MoW5Fe2S8 (space group P1, No. 1) | MACE-MPA-0 (machine-learned potential) | G_VRH 43.39 GPa | E_Hill 113.0 GPa | highest Γ-point phonon frequency of the simulation cell 373.4 1/cm | energy relative to the composition-weighted average of Mo3FeS4 and W3FeS4 in their P-1 forms -0.827 meV atom⁻¹ | ν_H 0.301 | longitudinal sound velocity v_l (polycrystalline) 4.220 km/s
RbH3O2 (space group Cmc21, No. 36), substitutional sodium on the rubidium site (Na(Rb)), 1 in 6 | DFT (PBEsol) | substitution energy E_sub 0.39 eV
Ti3TaGe2Si6 (space group C222, No. 21) | r2SCAN+SOC | density of electronic states g(E) within roughly 0.4 eV on either side of the Fermi level 0.269 states/eV per atom
ordered Sn0.5Ge0.25Si0.25 (space group Cm, No. 8) | DFT (r2SCAN) (remark: doubtful: the average over energy may be far from the value at the Fermi level itself, and can even change the other way) | density of electronic states g(E) within roughly 0.4 eV on either side of the Fermi level 0.042 states/eV per atom
Sc2Ni2Si (space group C2/c, No. 15), (010) surface, 10.0 Å film | AM05 | density of electronic states g(E) within roughly 0.2 eV on either side of the Fermi level 0.750 states/eV per atom
LaLuTa2N4O2 (space group Fmm2, No. 42) | DFT (PBEsol) | m_e* 0.43 m₀
YbMgSn (space group P31m, No. 157), substitutional indium on the tin site (In(Sn)) (next to 3 Mg and 6 Yb), 1 in 9 | SevenNet-0 (machine-learned potential) | substitution energy E_sub 0.68 eV
ordered Cd0.75Mg0.25S (space group Cm, No. 8) | DFT (PBEsol) | cell length a 7.092 angstrom | cell parameter along the b axis 4.097 angstrom | unit-cell parameter c 13.55 angstrom | crystal density 4.196 g/cc | mean nearest-neighbour (NN) spacing 2.494 angstrom | avg. distance from Mg to its 4 NNs 2.464 angstrom